Crystal	Functional	Remark	Eth (thermochemical, 0 K) [eV]
gas-phase dissociative electron attachment e⁻ + Ru(NMe2) → Ru + NMe2⁻	r2SCAN-D4//ωB97X-D3(BJ)	not checked against measurements; an atom's spin-orbit lowering may be too small	1.90
gas-phase dissociative electron attachment e⁻ + FeCp(SiH3)(CO) → FeCp(CO)⁻ + SiH3	r2SCAN-D4//ωB97X-D3(BJ)	not checked against measurements	1.25
the gas-phase ion-pair formation e⁻ + Zr(OH)4 → Zr(OH)3⁺ + OH⁻ + e⁻	B2GP-PLYP-D3(BJ)//ωB97X-D3(BJ)	not checked against measurements	10.01
gas-phase dissociative ionization e⁻ + GeF4(PMe3) → GeF4⁺ + PMe3 + 2 e⁻	PBE0-D3(BJ)//ωB97X-D3(BJ)	not checked against measurements	15.47
IrFCl2⁺ formation from gas-phase IrFCl3 (e⁻ + IrFCl3 → IrFCl2⁺ + Cl + 2e⁻)	r2SCAN-D4//ωB97X-D3(BJ)	not checked against measurements; a ground state's spin is unsure	12.40
gas-phase dissociative ionization e⁻ + Si(NMe2)3(OEt) → Si(NMe2)3 + OEt⁺ (rearranged) + 2 e⁻	r2SCAN-D4//ωB97X-D3(BJ)	not checked against measurements	11.22
the gas-phase dissociative ionization e⁻ + Mo(CO) → Mo⁺ + CO + 2 e⁻	CCSD(T)//ωB97X-D3(BJ)	not checked against measurements	7.39
gas-phase dissociative electron attachment e⁻ + TiCp2Cl → TiCpCl + Cp⁻	r2SCAN-D4//ωB97X-D3(BJ)	not checked against measurements	1.92
gas-phase ion-pair formation e⁻ + Ge(vinyl)3 → Ge(vinyl)2⁺ + C2H3⁻ + e⁻	B2GP-PLYP-D3(BJ)//ωB97X-D3(BJ)	not checked against measurements	9.49
gas-phase dissociative electron attachment e⁻ + SiCl(OEt) → Si(OEt)⁻ + Cl	B2GP-PLYP-D3(BJ)//ωB97X-D3(BJ)	not checked against measurements	4.23
the gas-phase dissociative ionization e⁻ + CHF3 → CHF2 + F⁺ + 2 e⁻	ωB97M-V//ωB97X-D3(BJ)	-	22.87
gas-phase dissociative ionization e⁻ + SiCpCl2 → SiCpCl + Cl⁺ + 2 e⁻	PBE0-D3(BJ)//ωB97X-D3(BJ)	not checked against measurements	15.59